We ran r2SCAN+rVV10 on NiGe (C2/m) ((001) in-plane biaxial strain of +1%) and found that its density of states within about 0.2 eV of the Fermi energy is 0.366 states/eV per atom, its strain-induced change in total energy is 2.107 meV per atom and its ⟨σ_∥⟩ (tension positive) is 2.676 GPa.